Simulation summary

hexagonal Ga1 Ni6 Ta1 in P-6m2, neutral missing nickel atom (site 1 of 2), 24-atom cell by DFT (r2SCAN) -> N(E) within ~0.4 eV of EF 0.606 states/eV per atom
Pt1 Se3 Te1 V1, sheet by DFT (PBEsol) -> N(E) within ~0.4 eV of EF 0.437 states/eV per atom, spin polarization near EF 35.91 %, largest single-site spin moment (m_max) 0.767 μB
Ba4SrZn5 in P4/mmm by DFT (PBEsol) -> mean atomic volume 31 Å³/atom
cubic Cu2 Zn1 Zr1 in Fm-3m, (110) slab, 8.7 Å film by WC -> N(E) within ~0.2 eV of EF 0.462 states/eV per atom
hexagonal Al5 Ba4 Ga1 Sr1 in P-6m2 by DFT (r2SCAN) -> N(E) within ~0.4 eV of EF 0.620 states/eV per atom
cubic Co1 Pt1 Si1 in F-43m by MACE-MPA-0 (machine-learned potential) -> bulk modulus B 181 GPa
orthorhombic Bi1 Ir1 S1 in Pca21, (100) slab, 9.2 Å film by r²SCAN+rVV10+SOC -> workfunction 4.6 eV
tetragonal As3 Cs1 Mg4 in P4/mmm by hybrid DFT (HSE06) -> computed E_gap 1.8 eV
orthorhombic Ca1 Mg2 Rh1 in Pnma, (010) slab, 3.9 Å film by DFT (PBEsol) -> workfunction 3.2 eV
tetragonal Hf5 Ru4 V1 in P4/mmm, (110) slab, 4.5 Å film by DFT (r2SCAN) (remark: not the ground state; doubtful) -> surface energy per unit area 2.2 J m⁻²
MgLaZn2In in I-4m2, neutral Zn-on-Mg antisite, 25-atom cell by DFT-LDA -> N(E) within ~0.4 eV of EF 0.537 states/eV per atom
La3Cu2BiO8 in P4mm, Co substituting for Cu (site 1 of 2), 1 in 4 by DFT-LDA (remark: doubtful) -> net μ_spin per cell 0.000 μB
MnAu6Ag2 in C2/m, (001) surface, 16.4 Å film by hybrid DFT (HSE06) -> workfunction 4.1 eV
YZrP2 in R-3m by DFT (r2SCAN) -> N(E) within ~0.2 eV of EF 0.373 states/eV per atom, average vF 6.512 10⁵ m/s
hexagonal C2 Ti1 V1 in P63/mmc, (11-20) slab, 7.4 Å film by DFT (r2SCAN) (remark: doubtful: the cells may be in different spin or electronic states, so their differences needn't come from the stated change) -> workfunction 4.1 eV
tetragonal Cu1 Pt1 Zr4 in I422 by rev-vdW-DF2 -> N(E) within ~0.2 eV of EF 1.063 states/eV per atom